Simulation summary

- rock-salt SrO (Fm-3m): N12 (remark: doubtful) bulk modulus K 92 GPa [observed: bulk modulus = 91 GPa (halite, 298 K, isothermal)]
- TaW2 (#194): DFT-PBEsol bulk modulus K 269 GPa
- MgAgCd2Te4 (#40): DFT-PBEsol bulk modulus K 41 GPa
- Lu5BiSe4 (Immm), on the lattice of Sc5BiSe4: DFT-PBEsol bulk modulus K 120 GPa
- BaCe2O4 (#63): MACE-MPA-0 (machine-learned potential) bulk modulus K 89 GPa
- Mn23C6 (#225), 1.5 GPa: DFT-PBEsol (remark: doubtful) bulk modulus K 273 GPa
- TiAl4 (I4/m): PET-MAD-S 1.6 (machine-learned potential) bulk modulus K 85 GPa
- AuBi3O6 (P2/m): WC bulk modulus K 98 GPa